First-principles data

At the DD-RSH-CAM level, W on Al's site in zinc-blende AlAs (space group F-43m) shows a distance between W and its nearest neighbor As in the +1 charge state of 2.47 Å, a W displacement from the ideal lattice site, charge state +1 of 0.06 Å, a distance between W and its nearest neighbor As in the 0 charge state of 2.49 Å, a W displacement from the ideal lattice site, charge state 0 of 0.06 Å, a distance between W and its nearest neighbor As in the -1 charge state of 2.51 Å and a W displacement from the ideal lattice site, charge state -1 of 0.00 Å.